Computed values

compound; symmetry; case; method; remark; result
tetragonal strontium titanate; #140; Au_Ti, charge 0, spin 1/2, about C1 symmetry, nucleus: Ti with 6 O at 1.83 to 2.02 Å, 3.95 Å from the atom with the most spin; HSE06; "not checked against measurements; this charge is never the stable one; some of the distortion may be the host's own"; "quadrupole coupling eQVzz/h of ⁴⁷Ti -19.2 MHz; field-gradient asymmetry η 0.30"
polar orthorhombic hafnium oxide; #29; Ti_Hf, charge -2, spin 1, about C1 symmetry, nucleus: Ti with 7 O at 2.15 to 2.40 Å, part of the defect and with the most spin; DD-PBE0 on HSE06 geometries; "not checked against measurements; the electron may be partly the host's own"; quadrupole coupling eQVzz/h of ⁴⁷Ti -25.7 MHz
anatase TiO2; I41/amd; N on O's site next to N on O's site, charge +1, spin 1/2, about Cs symmetry, nucleus: Ti with 4 O at 1.84 to 1.93 Å and 2 N at 1.90 to 2.23 Å, 2.23 Å from the atom with the most spin; HSE06; "not checked against measurements; this charge is never the stable one"; "quadrupole coupling eQVzz/h of ⁴⁷Ti 7.04 MHz; field-gradient asymmetry η 0.31"
wurtzite aluminum nitride; -; (Ti_Al–Mg_Al) defect complex, charge +1, spin 1/2, about Cs symmetry, nucleus: Ti with 4 N at 1.88 to 1.93 Å, part of the defect, 4.99 Å from the atom with the most spin; HSE06; not checked against measurements; "quadrupole coupling eQVzz/h of ⁴⁷Ti 11.7 MHz; field-gradient asymmetry η 0.37"
HfZrO4; Pc; Ti on Hf's site next to interstitial H, polar orthorhombic phase, Hf and Zr in alternate (001) planes, charge 0, spin 1/2, about C1 symmetry, nucleus: Ti with 7 O at 2.08 to 2.36 Å and 1 H at 2.30 Å, part of the defect and with the most spin; DD-PBE0 on HSE06 geometries; not checked against measurements; quadrupole coupling eQVzz/h of ⁴⁷Ti 56.1 MHz
4H-silicon carbide; -; (Ti_Si–O_C) defect complex, 4H polytype, charge -1, spin 1/2, on the hexagonal site of C and the quasi-cubic site of Si, about Cs symmetry, nucleus: Ti with 1 O at 2.04 Å, 3 C at 2.07 to 2.30 Å and 1 Si at 2.61 Å, part of the defect and with the most spin; DD-PBE0 on HSE06 geometries; not checked against measurements; quadrupole coupling eQVzz/h of ⁴⁷Ti -24.2 MHz